Calculated properties

With r2SCAN+rVV10, we obtain for monoclinic Si<sub>2</sub>O<sub>3</sub>(OH)<sub>2</sub> in C2 a magnetization M of 0.0 μB/atom.
With PBE, we obtain for orthorhombic Cs<sub>2</sub>Pd in Pnma a magnetization M of 0.0 μB/atom.
Calculations on trigonal PdTcCl<sub>6</sub> in P-31c with r2SCAN+rVV10 yield a magnetization M of 0.0 μB/atom.
With r2SCAN+rVV10, we obtain for tetragonal LuSbTe in P4/nmm a magnetization M of 0.0 μB/atom.
With r2SCAN, we obtain for LiMgAlAs2 in P3m1 a magnetization M of 0.0 μB/atom.
With r2SCAN+rVV10, we obtain for monoclinic PbAcN in C2/m a magnetization M of 0.0 μB/atom.
Calculations on PaN in P63/mmc with r2SCAN yield a magnetization M of 0.0 μB/atom.
Experiment gives LiHoF4 (scheelite, I41/a) a saturation moment per atom of 1.16 μB (4.2 K). Calculations on monoclinic LiHoF<sub>4</sub> in P2/m with r2SCAN+rVV10 (remark: 4f moments left out) yield a magnetization M of 0.0 μB/atom.
With r2SCAN+rVV10, we obtain for tetragonal MgBe<sub>2</sub>N<sub>2</sub> in I4/mcm a magnetization M of 0.0 μB/atom.
With r2SCAN+rVV10, we obtain for PbN2S2 in P212121 a magnetization M of 0.0 μB/atom.
Calculations on orthorhombic K<sub>2</sub>NaS<sub>3</sub> in Amm2 with r2SCAN+rVV10 yield a magnetization M of 0.0 μB/atom.
Calculations on GdMgAg2 in Fm-3m with r2SCAN+rVV10 (remark: the magnetic order is undecided) yield a magnetization M of 0.0 μB/atom.
Calculations on monoclinic ScP<sub>3</sub>O<sub>9</sub> in Cc with r2SCAN+rVV10 yield a magnetization M of 0.0 μB/atom.
With r2SCAN+rVV10, we obtain for trigonal Hf<sub>2</sub>Nb<sub>2</sub>S<sub>5</sub> in P3m1 a magnetization M of 0.0 μB/atom.
Calculations on TiW2Cu in P4/nmm with PBE yield a magnetization M of 0.0 μB/atom.
With r2SCAN+rVV10, we obtain for tetragonal CsRb<sub>2</sub>AuBr<sub>4</sub> in I4/mmm a magnetization M of 0.0 μB/atom.
Calculations on monoclinic Cu<sub>2</sub>ThSe<sub>3</sub> in C2/m with r2SCAN+rVV10 yield a magnetization M of 0.0 μB/atom.
With r2SCAN+U+rVV10, we obtain for alpha-CrO(OH) in R3m a magnetization M of 0.0 μB/atom.
With r2SCAN, we obtain for cubic BaZn<sub>4</sub>Al<sub>4</sub> in F-43m a magnetization M of 0.0 μB/atom.
Calculations on orthorhombic LiYB<sub>4</sub> in Cmmm with r2SCAN yield a magnetization M of 0.0 μB/atom.
With r2SCAN+rVV10, we obtain for hexagonal LiCaAs in P6<sub>3</sub>/mmc a magnetization M of 0.0 μB/atom.
Calculations on tetragonal GdV<sub>2</sub>Ru<sub>4</sub>Si<sub>2</sub> in P4/nmm with r2SCAN yield a magnetization M of 0.0 μB/atom.
With PBE, we obtain for α-CdSO4 in Pmn21 a magnetization M of 0.0 μB/atom.
Calculations on orthorhombic PbNi<sub>2</sub>TeO<sub>6</sub> in Cmcm with r2SCAN+rVV10 yield a magnetization M of 0.0 μB/atom.